First-principles data

With scalar-relativistic ωB97M-V, we obtain for an isolated neutral Be–Rb atom pair (lowest state found, impact parameter b = 0, vs. E_cm) (remark: not checked against measurements) a r_min at 1000 eV of 0.3396 angstrom and a r_min at 3000 eV of 0.1984 angstrom.
With scalar-relativistic MP2, we obtain for an isolated neutral Sr–Cs atom pair (lowest state found, impact parameter b = 0, vs. E_cm) (remark: not checked against measurements) a r_min at 1 eV of 3.278 angstrom, a r_min at 3 eV of 2.639 angstrom, a r_min at 10 eV of 2.079 angstrom, a r_min at 30 eV of 1.684 angstrom, a r_min at 100 eV of 1.300 angstrom and a r_min at 300 eV of 0.980 angstrom.
Calculations on an isolated neutral Ge–Ta atom pair (lowest state found, impact parameter b = 0, vs. E_cm) with scalar-relativistic LDA (remark: not checked against measurements; lacks spin-orbit coupling, which matters here) yield a r_min at 1 eV of 1.775 angstrom, a r_min at 3 eV of 1.714 angstrom, a r_min at 10 eV of 1.577 angstrom, a r_min at 30 eV of 1.372 angstrom and a r_min at 100 eV of 1.116 angstrom.
Calculations on an isolated neutral Mo–Tl atom pair (lowest state found, impact parameter b = 0, vs. E_cm) with scalar-relativistic PBE0 (remark: not checked against measurements) yield a r_min at 300 eV of 0.987 angstrom, a r_min at 1000 eV of 0.742 angstrom and a r_min at 3000 eV of 0.541 angstrom.
Calculations on an isolated pair of neutral Te and Pt atoms (lowest electronic state found, head-on collision, by centre-of-mass energy) with scalar-relativistic ωB97M-V (remark: not checked against measurements; lacks spin-orbit coupling, which matters here) yield a r_min at 1 eV of 1.905 angstrom, a r_min at 3 eV of 1.844 angstrom, a r_min at 10 eV of 1.706 angstrom, a r_min at 30 eV of 1.518 angstrom and a r_min at 100 eV of 1.268 angstrom.
Calculations on an isolated pair of neutral F and V atoms (lowest electronic state found, head-on collision, by centre-of-mass energy) with scalar-relativistic r2SCAN (remark: not checked against measurements) yield a r_min at 300 eV of 0.567 angstrom, a r_min at 1000 eV of 0.3832 angstrom and a r_min at 3000 eV of 0.2367 angstrom.
Calculations on an isolated neutral Be–Cd atom pair (lowest state found, impact parameter b = 0, vs. E_cm) with scalar-relativistic Hartree-Fock (remark: not checked against measurements) yield a r_min at 1 eV of 2.146 angstrom, a r_min at 3 eV of 1.804 angstrom, a r_min at 10 eV of 1.393 angstrom, a r_min at 30 eV of 1.071 angstrom, a r_min at 100 eV of 0.794 angstrom and a r_min at 300 eV of 0.569 angstrom.
With scalar-relativistic r2SCAN, we obtain for an isolated neutral He–Fe atom pair (lowest state found, impact parameter b = 0, vs. E_cm) (remark: not checked against measurements) a r_min at 1000 eV of 0.2191 angstrom and a r_min at 3000 eV of 0.1178 angstrom.
Calculations on an isolated neutral Sr–Ag atom pair (lowest state found, impact parameter b = 0, vs. E_cm) with scalar-relativistic r2SCAN (remark: not checked against measurements) yield a r_min at 1000 eV of 0.677 angstrom and a r_min at 3000 eV of 0.4776 angstrom.
With scalar-relativistic r2SCAN, we obtain for an isolated neutral Ca–Ta atom pair (lowest state found, impact parameter b = 0, vs. E_cm) (remark: not checked against measurements; lacks spin-orbit coupling, which matters here) a r_min at 1 eV of 2.011 angstrom, a r_min at 3 eV of 1.845 angstrom, a r_min at 10 eV of 1.605 angstrom, a r_min at 30 eV of 1.358 angstrom and a r_min at 100 eV of 1.076 angstrom.
With scalar-relativistic Hartree-Fock, we obtain for an isolated neutral P–Sc atom pair (lowest state found, impact parameter b = 0, vs. E_cm) (remark: not checked against measurements) a r_min at 1 eV of 1.989 angstrom, a r_min at 3 eV of 1.795 angstrom, a r_min at 10 eV of 1.514 angstrom, a r_min at 30 eV of 1.236 angstrom, a r_min at 100 eV of 0.952 angstrom and a r_min at 300 eV of 0.691 angstrom.
Calculations on an isolated neutral Na–Lu atom pair (lowest state found, impact parameter b = 0, vs. E_cm) with scalar-relativistic r2SCAN (remark: not checked against measurements) yield a r_min at 1 eV of 2.304 angstrom, a r_min at 3 eV of 1.955 angstrom, a r_min at 10 eV of 1.587 angstrom, a r_min at 30 eV of 1.284 angstrom, a r_min at 100 eV of 0.974 angstrom and a r_min at 300 eV of 0.731 angstrom.